| Crystal | Space group | Method | Formation energy referenced to the P3m1 phases of CaGaGeH and SrGaGeH [meV per atom] |
|---|---|---|---|
| SrCa2Ga3Ge3H3 | R3 | PW91 | 1.599 |
| Sr2CaGa3Ge3H3 | R3, No. 146 | PW91 | 1.296 |